crystal & symmetry & functional & VB1–VB2 splitting [eV] \\
\hline
Ca$_3$Th$_2$ZrN$_6$ & C2/m, #12 & r²SCAN & 0.00 \\